- RbKBr in P3m1, No. 156: r2SCAN+rVV10 ρ$_{calc}$ 2.16 g/cc, decomposition energy (negative if stable) 64 meV atom⁻¹, cohesive energy of the solid 2.34 eV per atom, electronic density of states at the Fermi level N(E$_{F}$) 0.29 per eV per atom
- Mn$_{2}$Cu$_{3}$ZnAl$_{2}$ in P$\bar{4}$m2, No. 115: r²SCAN ρ$_{calc}$ 6.61 g/cc, decomposition energy (negative if stable) 30 meV atom⁻¹, cohesive energy of the solid 3.55 eV per atom, electronic density of states at the Fermi level N(E$_{F}$) 0.25 per eV per atom
- YSc2Si2 in P4/mbm: r²SCAN ρ$_{calc}$ 3.74 g/cc, decomposition energy (negative if stable) 172 meV atom⁻¹, cohesive energy of the solid 4.97 eV per atom, electronic density of states at the Fermi level N(E$_{F}$) 0.78 per eV per atom
- Cs3OH(OH)2·2H2O in Amm2: r²SCAN ρ$_{calc}$ 4.04 g/cc, decomposition energy (negative if stable) 265 meV atom⁻¹, cohesive energy of the solid 3.23 eV per atom
- Cu3Au-type HfPt$_{3}$: GGA-PBE ρ$_{calc}$ 19.29 g/cc, cohesive energy of the solid 6.83 eV per atom, electronic density of states at the Fermi level N(E$_{F}$) 0.05 per eV per atom
- TlUF$_{6}$ in R$\bar{3}$m, No. 166: r²SCAN ρ$_{calc}$ 6.28 g/cc, decomposition energy (negative if stable) -25 meV atom⁻¹, cohesive energy of the solid 5.00 eV per atom
- ordered ThTe$_{0.5}$Se$_{2.5}$ in Pm, No. 6: r2SCAN+rVV10 ρ$_{calc}$ 6.85 g/cc, decomposition energy (negative if stable) 54 meV atom⁻¹, cohesive energy of the solid 5.11 eV per atom
- KAgTe in P6$_{3}$/mmc, No. 194: r2SCAN+rVV10 ρ$_{calc}$ 4.95 g/cc, decomposition energy (negative if stable) -32 meV atom⁻¹, cohesive energy of the solid 2.94 eV per atom
- Rb$_{2}$BeTe$_{2}$ in Ibam, No. 72: r²SCAN ρ$_{calc}$ 3.97 g/cc, decomposition energy (negative if stable) -60 meV atom⁻¹, cohesive energy of the solid 2.94 eV per atom
- cubic double perovskite Cs$_{2}$AgInI$_{6}$: r²SCAN ρ$_{calc}$ 4.92 g/cc, decomposition energy (negative if stable) 36 meV atom⁻¹, cohesive energy of the solid 2.46 eV per atom
- KCuNiO$_{3}$ in P4$_{1}$22, No. 91: r²SCAN ρ$_{calc}$ 4.23 g/cc, decomposition energy (negative if stable) 43 meV atom⁻¹, cohesive energy of the solid 4.11 eV per atom
- Rb$_{5}$Tl$_{2}$In$_{2}$I$_{9}$ in P$\bar{6}$m2, No. 187: r²SCAN ρ$_{calc}$ 4.29 g/cc, decomposition energy (negative if stable) 22 meV atom⁻¹, cohesive energy of the solid 2.56 eV per atom
- ZrNiGe in Pnma, No. 62: r²SCAN ρ$_{calc}$ 7.93 g/cc, decomposition energy (negative if stable) 33 meV atom⁻¹, cohesive energy of the solid 5.56 eV per atom, electronic density of states at the Fermi level N(E$_{F}$) 0.17 per eV per atom
- NaZn$_{2}$InTe$_{4}$ in R$\bar{3}$m, No. 166: r²SCAN ρ$_{calc}$ 5.44 g/cc, decomposition energy (negative if stable) 48 meV atom⁻¹, cohesive energy of the solid 2.55 eV per atom
- TlSmSe$_{2}$ in R$\bar{3}$m, No. 166: GGA-PBE ρ$_{calc}$ 6.94 g/cc, decomposition energy (negative if stable) -61 meV atom⁻¹; vs expt.: TlSmSe2 (monoclinic): density 6.94 g/cm³ (X-ray)
- Ga2TiO5 in Cmcm: r²SCAN ρ$_{calc}$ 5.00 g/cc, decomposition energy (negative if stable) 43 meV atom⁻¹, cohesive energy of the solid 5.58 eV per atom
- MgMn$_{4}$O$_{5}$ in I$\bar{4}$m2, No. 119: GGA-PBE ρ$_{calc}$ 4.27 g/cc, decomposition energy (negative if stable) 39 meV atom⁻¹, cohesive energy of the solid 4.90 eV per atom
- PtAl2Cl2 in P-3m1: r2SCAN+rVV10 ρ$_{calc}$ 4.24 g/cc, cohesive energy of the solid 4.30 eV per atom, electronic density of states at the Fermi level N(E$_{F}$) 0.151 per eV per atom
- NaCoH$_{4}$ in Cmcm, No. 63: GGA-PBE ρ$_{calc}$ 2.94 g/cc, decomposition energy (negative if stable) 35 meV atom⁻¹, cohesive energy of the solid 2.56 eV per atom
- LiSiB in F$\bar{4}$3m, No. 216: r²SCAN ρ$_{calc}$ 2.45 g/cc, decomposition energy (negative if stable) 38 meV atom⁻¹, cohesive energy of the solid 4.32 eV per atom
- AgCu3TiS4 in P-43m: r2SCAN+rVV10 ρ$_{calc}$ 4.75 g/cc, decomposition energy (negative if stable) -7 meV atom⁻¹, cohesive energy of the solid 4.34 eV per atom
- GaCrS$_{2}$ in R$\bar{3}$m, No. 166: GGA-PBE ρ$_{calc}$ 4.19 g/cc, decomposition energy (negative if stable) 148 meV atom⁻¹, cohesive energy of the solid 3.71 eV per atom, electronic density of states at the Fermi level N(E$_{F}$) 0.22 per eV per atom
- Ta$_{3}$GeC in Cmcm, No. 63: GGA-PBE ρ$_{calc}$ 14.13 g/cc, decomposition energy (negative if stable) -17 meV atom⁻¹, cohesive energy of the solid 7.71 eV per atom, electronic density of states at the Fermi level N(E$_{F}$) 0.39 per eV per atom
- GaSe4Cl3 in P1: r2SCAN+D4 ρ$_{calc}$ 3.31 g/cc
- Ti$_{2}$W$_{2}$Os$_{2}$Si$_{3}$ in Ima2, No. 46: GGA-PBE ρ$_{calc}$ 11.76 g/cc, cohesive energy of the solid 6.97 eV per atom, electronic density of states at the Fermi level N(E$_{F}$) 0.24 per eV per atom
- NiZrTiS4 in Cm: r2SCAN+rVV10 ρ$_{calc}$ 4.25 g/cc, decomposition energy (negative if stable) 12 meV atom⁻¹, cohesive energy of the solid 5.48 eV per atom
- ZrCuAl in Imma: r²SCAN ρ$_{calc}$ 6.19 g/cc, decomposition energy (negative if stable) 17 meV atom⁻¹, cohesive energy of the solid 4.85 eV per atom, electronic density of states at the Fermi level N(E$_{F}$) 0.51 per eV per atom
- Sr$_{2}$(NO$_{3}$)(OH)$_{3}$ in P$\bar{6}$2m, No. 189: GGA-PBE ρ$_{calc}$ 3.43 g/cc, decomposition energy (negative if stable) -5 meV atom⁻¹, cohesive energy of the solid 4.41 eV per atom
- Hf$_{5}$Sn$_{2}$S$_{12}$ in C2/m, No. 12: r2SCAN+rVV10 ρ$_{calc}$ 5.64 g/cc, decomposition energy (negative if stable) 20 meV atom⁻¹, cohesive energy of the solid 5.59 eV per atom
- LuFe$_{2}$HfO$_{6}$ in P2$_{1}$, No. 4: r2SCAN+U ρ$_{calc}$ 8.27 g/cc, decomposition energy (negative if stable) 57 meV atom⁻¹
- MoBr2F2 in Cmce: r2SCAN+rVV10 ρ$_{calc}$ 4.22 g/cc, decomposition energy (negative if stable) 62 meV atom⁻¹, cohesive energy of the solid 3.76 eV per atom
- RbNiF$_{4}$ in I4/mcm, No. 140: r²SCAN ρ$_{calc}$ 4.34 g/cc, decomposition energy (negative if stable) 43 meV atom⁻¹, cohesive energy of the solid 3.88 eV per atom, electronic density of states at the Fermi level N(E$_{F}$) 0.12 per eV per atom